DFT results

formula	space group	case	theory	workfunction [eV]
GaRhVTi (110)	F-43m	10.8 Å thin film	r²SCAN+D3(BJ)-ATM	4.43